Computed values

When an isolated neutral V–Tc atom pair (lowest unrestricted SCF solution located) is calculated with scalar-relativistic CCSD(T) (remark: unlike r2SCAN's), the difference between the numbers of majority- and minority-spin electrons at 0.45 Å is 2 and the difference between the numbers of majority- and minority-spin electrons at 0.5 Å is 2.

We ran scalar-relativistic CCSD(T) on an isolated neutral K–Te atom pair (lowest unrestricted SCF solution located) (remark: unlike r2SCAN's) and found that its difference between the numbers of majority- and minority-spin electrons at 0.25 Å is 3.

We ran scalar-relativistic ωB97M-V on an isolated neutral Li–Ba atom pair (lowest unrestricted SCF solution located) (remark: unlike r2SCAN's) and found that its difference between the numbers of majority- and minority-spin electrons at 0.1 Å is 1, its difference between the numbers of majority- and minority-spin electrons at 0.4 Å is 1, its difference between the numbers of majority- and minority-spin electrons at 0.5 Å is 1, its difference between the numbers of majority- and minority-spin electrons at 2.2 Å is 1 and its difference between the numbers of majority- and minority-spin electrons at 2.4 Å is 1.

We ran scalar-relativistic ωB97M-V on an isolated neutral Li–Br atom pair (lowest unrestricted SCF solution located) (remark: unlike r2SCAN's) and found that its difference between the numbers of majority- and minority-spin electrons at 0.1 Å is 0.00.

When an isolated pair of neutral Co and Zr atoms (lowest electronic state found, spin-unrestricted) is calculated with scalar-relativistic Hartree-Fock (remark: unlike r2SCAN's), the difference between the numbers of majority- and minority-spin electrons at 0.5 Å is 3.

We ran scalar-relativistic ωB97M-V on an isolated neutral Si–Zr atom pair (lowest unrestricted SCF solution located) (remark: unlike r2SCAN's) and found that its difference between the numbers of majority- and minority-spin electrons at 1.4 Å is 0.00 and its difference between the numbers of majority- and minority-spin electrons at 1.5 Å is 0.00.

We ran scalar-relativistic ωB97M-V on an isolated neutral Si–Co atom pair (lowest unrestricted SCF solution located) (remark: unlike r2SCAN's) and found that its difference between the numbers of majority- and minority-spin electrons at 0.45 Å is 1 and its difference between the numbers of majority- and minority-spin electrons at 0.6 Å is 1.

We ran scalar-relativistic LDA on an isolated neutral Rh–Hg atom pair (lowest unrestricted SCF solution located) (remark: unlike r2SCAN's) and found that its difference between the numbers of majority- and minority-spin electrons at 0.45 Å is 3, its difference between the numbers of majority- and minority-spin electrons at 1.1 Å is 3 and its difference between the numbers of majority- and minority-spin electrons at 2.6 Å is 1.

We ran scalar-relativistic r²SCAN on an isolated neutral Ni–Ga atom pair (lowest unrestricted SCF solution located) and found that its difference between the numbers of majority- and minority-spin electrons at 0.6 Å is 1, its difference between the numbers of majority- and minority-spin electrons at 0.7 Å is 3, its difference between the numbers of majority- and minority-spin electrons at 0.8 Å is 3, its difference between the numbers of majority- and minority-spin electrons at 0.9 Å is 3, its difference between the numbers of majority- and minority-spin electrons at 1 Å is 3 and its difference between the numbers of majority- and minority-spin electrons at 1.2 Å is 1.

We ran scalar-relativistic CCSD(T) on an isolated neutral Nb–Sb atom pair (lowest unrestricted SCF solution located) (remark: unlike r2SCAN's) and found that its difference between the numbers of majority- and minority-spin electrons at 0.4 Å is 0.00, its difference between the numbers of majority- and minority-spin electrons at 0.45 Å is 0.00 and its difference between the numbers of majority- and minority-spin electrons at 1.8 Å is 2.

We ran scalar-relativistic Hartree-Fock on an isolated neutral Y–Tl atom pair (lowest unrestricted SCF solution located) (remark: unlike r2SCAN's) and found that its difference between the numbers of majority- and minority-spin electrons at 1.5 Å is 4, its difference between the numbers of majority- and minority-spin electrons at 1.6 Å is 4, its difference between the numbers of majority- and minority-spin electrons at 1.8 Å is 4, its difference between the numbers of majority- and minority-spin electrons at 2 Å is 4 and its difference between the numbers of majority- and minority-spin electrons at 2.2 Å is 4.

We ran scalar-relativistic r²SCAN on an isolated neutral Ir–Bi atom pair (lowest unrestricted SCF solution located) (remark: spin-contaminated, so the true ground state's may differ) and found that its difference between the numbers of majority- and minority-spin electrons at 0.5 Å is 0.00.

When an isolated neutral Na–V atom pair (lowest unrestricted SCF solution located) is calculated with scalar-relativistic r²SCAN (remark: spin-contaminated, so the true ground state's may differ), the difference between the numbers of majority- and minority-spin electrons at 2.6 Å is 4.

We ran scalar-relativistic r²SCAN on an isolated pair of neutral He and Sr atoms (lowest electronic state found, spin-unrestricted) and found that its difference between the numbers of majority- and minority-spin electrons at 3.5 Å is 0.00 and its difference between the numbers of majority- and minority-spin electrons at 3.75 Å is 0.00.

When an isolated neutral Se–In atom pair (lowest unrestricted SCF solution located) is calculated with scalar-relativistic r²SCAN, the difference between the numbers of majority- and minority-spin electrons at 1.4 Å is 1, the difference between the numbers of majority- and minority-spin electrons at 1.5 Å is 1, the difference between the numbers of majority- and minority-spin electrons at 1.6 Å is 1, the difference between the numbers of majority- and minority-spin electrons at 1.8 Å is 1, the difference between the numbers of majority- and minority-spin electrons at 2 Å is 1 and the difference between the numbers of majority- and minority-spin electrons at 2.2 Å is 1.

When an isolated neutral P–Tl atom pair (lowest unrestricted SCF solution located) is calculated with scalar-relativistic r²SCAN (remark: spin-contaminated, so the true ground state's may differ), the difference between the numbers of majority- and minority-spin electrons at 0.6 Å is 0.00 and the difference between the numbers of majority- and minority-spin electrons at 0.7 Å is 0.00.

When an isolated neutral Fe–Os atom pair (lowest unrestricted SCF solution located) is calculated with scalar-relativistic LDA (remark: unlike r2SCAN's), the difference between the numbers of majority- and minority-spin electrons at 0.6 Å is 2 and the difference between the numbers of majority- and minority-spin electrons at 1.6 Å is 2.

We ran scalar-relativistic r²SCAN on an isolated neutral Li–Na atom pair (lowest unrestricted SCF solution located) and found that its difference between the numbers of majority- and minority-spin electrons at 2 Å is 0.00, its difference between the numbers of majority- and minority-spin electrons at 2.2 Å is 0.00 and its difference between the numbers of majority- and minority-spin electrons at 2.4 Å is 0.00.

When an isolated pair of neutral Be and Pt atoms (lowest electronic state found, spin-unrestricted) is calculated with scalar-relativistic PBE0 (remark: unlike r2SCAN's), the difference between the numbers of majority- and minority-spin electrons at 0.25 Å is 0.00.

We ran scalar-relativistic ωB97M-V on an isolated pair of neutral In and Re atoms (lowest electronic state found, spin-unrestricted) (remark: unlike r2SCAN's) and found that its difference between the numbers of majority- and minority-spin electrons at 0.9 Å is 0.00 and its difference between the numbers of majority- and minority-spin electrons at 1.2 Å is 0.00.

When an isolated pair of neutral Sc and La atoms (lowest electronic state found, spin-unrestricted) is calculated with scalar-relativistic MP2 (remark: unlike r2SCAN's), the difference between the numbers of majority- and minority-spin electrons at 1.4 Å is 2, the difference between the numbers of majority- and minority-spin electrons at 1.8 Å is 0.00 and the difference between the numbers of majority- and minority-spin electrons at 2.4 Å is 2.

When an isolated neutral As–Hg atom pair (lowest unrestricted SCF solution located) is calculated with scalar-relativistic MP2 (remark: unlike r2SCAN's), the difference between the numbers of majority- and minority-spin electrons at 2.2 Å is 1.

When an isolated neutral B–Mo atom pair (lowest unrestricted SCF solution located) is calculated with scalar-relativistic MP2 (remark: unlike r2SCAN's), the difference between the numbers of majority- and minority-spin electrons at 0.9 Å is 1, the difference between the numbers of majority- and minority-spin electrons at 1.2 Å is 1 and the difference between the numbers of majority- and minority-spin electrons at 1.6 Å is 1.

When an isolated neutral Mo–Bi atom pair (lowest unrestricted SCF solution located) is calculated with scalar-relativistic r²SCAN, the difference between the numbers of majority- and minority-spin electrons at 1 Å is 1, the difference between the numbers of majority- and minority-spin electrons at 1.1 Å is 1, the difference between the numbers of majority- and minority-spin electrons at 1.2 Å is 1, the difference between the numbers of majority- and minority-spin electrons at 1.3 Å is 1, the difference between the numbers of majority- and minority-spin electrons at 1.4 Å is 1 and the difference between the numbers of majority- and minority-spin electrons at 1.5 Å is 3.